Computed values

CsAgPbF6 (P312) (on the lattice of CsNaPbF6) was studied in r²SCAN, where its mean nearest-neighbour (NN) spacing equals 2.208 Å and its mean distance d_avg of the 6 nearest atoms from the Ag site equals 2.409 Å.
Within HSE, MgHgZn2Se4 (P-4m2, #115) (-4.5% biaxial strain in the (001) plane, other dimensions held) is found to have a mean nearest-neighbour (NN) spacing of 2.440 Å, a smallest first-neighbour distance of magnesium of 2.490 Å and a longest Mg bond length in the first coordination shell of 2.490 Å.
Hg2SnSiAs4 (I-4, #82) (+2% biaxial strain in the (001) plane, other dimensions held) was studied in r²SCAN, where its mean nearest-neighbour (NN) spacing equals 2.509 Å, its smallest first-neighbour distance of tin equals 2.661 Å and its longest Sn bond length in the first coordination shell equals 2.661 Å.
Within rVV10, Hf2VS3Se3 (P3m1) (on the lattice of Hf2SnS3Se3) is found to have a mean nearest-neighbour (NN) spacing of 2.604 Å and a mean distance d_avg of the 6 nearest atoms from the V site of 2.490 Å.
Within rev-vdW-DF2, AlBN2 (Cm) (+1% biaxial strain in the (010) plane, other dimensions held) is found to have a mean nearest-neighbour (NN) spacing of 1.600 Å, a smallest first-neighbour distance of aluminum of 1.880 Å and a longest Al bond length in the first coordination shell of 2.147 Å.
TaAgPtPd (I-4m2, #119) (on the lattice of TaRhPtPd) was studied in r²SCAN, where its mean nearest-neighbour (NN) spacing equals 2.766 Å and its mean distance d_avg of the 12 nearest atoms from the Ag site equals 2.775 Å.
Within r²SCAN, AlB2-type MnB2 (P6/mmm) (+1.5% uniaxial strain along [1-100], other dimensions held) is found to have a mean nearest-neighbour (NN) spacing of 1.930 Å, a smallest first-neighbour distance of boron of 1.743 Å and a longest B bond length in the first coordination shell of 1.758 Å.
MgZn5S4Se2 (P3m1) (+2% biaxial strain in the (0001) plane, other dimensions held) was studied in r²SCAN, where its mean nearest-neighbour (NN) spacing equals 2.394 Å, its smallest first-neighbour distance of selenium equals 2.453 Å and its longest Se bond length in the first coordination shell equals 2.511 Å.
MgLa2HfO6 (R-3, #148) (on the lattice of MgLa2GeO6) was studied in r²SCAN, where its mean nearest-neighbour (NN) spacing equals 2.044 Å and its mean distance d_avg of the 6 nearest atoms from the Hf site equals 2.014 Å.
NaGaS2 (P-3m1) (on the lattice of NaAlS2) was studied in r²SCAN, where its mean nearest-neighbour (NN) spacing equals 2.544 Å and its mean distance d_avg of the 6 nearest atoms from the Ga site equals 2.456 Å.
In2Ga2NSb3 (P3m1, #156) (+3.6% shear strain between [11-20] and [0001]) was studied in r²SCAN, where its mean nearest-neighbour (NN) spacing equals 2.472 Å, its smallest first-neighbour distance of indium equals 2.144 Å and its longest In bond length in the first coordination shell equals 2.488 Å.
Hf2TaW2N5 (P3m1) (on the lattice of Ti2TaW2N5) was studied in r²SCAN, where its mean nearest-neighbour (NN) spacing equals 2.150 Å and its mean distance d_avg of the 6 nearest atoms from the Hf site equals 2.221 Å.